Computed values

compound & symmetry & case & method & remark & E_form [eV] \\
\hline
Mg4Au2Zn & R-3m & neutral vacancy on the Mg sublattice (13-fold site), 28-atom supercell, elemental reference states & DFT (PBEsol) & - & 1.26 \\
WMo3S4Se2Te2 & P3m1 & neutral vacancy on the Se sublattice (site 2 of 2), 36-atom supercell, elemental reference states & rev-vdW-DF2 & - & 2.90 \\
Au4InSi & P-1 & neutral vacancy on the Au sublattice (site 3 of 4), 36-atom supercell, elemental reference states & DFT (PBEsol) & doubtful: a reported test of magnetic order or of stability may not show what is said of it & 0.47 \\
In5Ga3P4As4 & R3m & neutral vacancy on the P sublattice (site 2 of 4), 48-atom supercell, elemental reference states & PET-OMat-S (machine-learned potential) & - & 2.52 \\
BaLaCuS2Se & Cmcm & neutral vacancy on the Ba sublattice, 36-atom supercell, elemental reference states & PET-OMat-S (machine-learned potential) & - & 5.23 \\
YMn4Al8 & I4/mmm & neutral vacancy on the Mn sublattice, 26-atom supercell, elemental reference states & r²SCAN+rVV10 & - & 1.72 \\
Nb8Pd & I4/mmm & neutral H interstitial, 27-atom cell, Pd-rich & N12 & doubtful: it includes the strain energy of another functional's geometry & -0.30 \\
PdCuSn4 & Fmmm & neutral vacancy on the Pd sublattice, 24-atom supercell, elemental reference states & optB88-vdW & doubtful: it includes the strain energy of another functional's geometry & 1.00 \\
ScPtIn2 & C2/m & neutral O in an interstitial position, 32-atom supercell, elemental reference states & r2SCAN meta-GGA & - & -2.72 \\
SrSc2TiO6 & Pmn2_1 & neutral H in an interstitial position, 40-atom supercell, elemental reference states & r2SCAN meta-GGA & - & 1.10 \\
ScAs & P6_3/mmc & neutral vacancy on the Sc sublattice, 32-atom simulation cell, Sc-rich chemical potentials & rSCAN & doubtful: it includes the strain energy of another functional's geometry & 5.75 \\
NiSO4 & Cmcm & neutral interstitial O, 48-atom supercell, elemental reference states & DFT (PBEsol) & not the ground state & 2.11 \\
In3Ga2PAs4 & Cm & neutral Ga-on-As antisite (site 2 of 4), 30-atom supercell, elemental reference states & HSE06 hybrid DFT & doubtful: it includes the strain energy of another functional's geometry & 2.65 \\
V13Cr3 & Amm2 & neutral vanadium-on-Cr antisite (next to 1 Cr and 7 V), 32-atom simulation cell, Cr-rich chemical potentials & PET-OMat-S (machine-learned potential) & - & 0.16 \\
Hf5Zr3C8 & P3m1 & neutral vacancy on the Zr sublattice (site 2 of 3), 48-atom supercell, elemental reference states & MS-PBEl & doubtful: it includes the strain energy of another functional's geometry & 7.97 \\
Mg3AgIn12 & P4/mmm & neutral N interstitial, 32-atom cell, from the pure elements & DFT (PBEsol) & - & 0.58 \\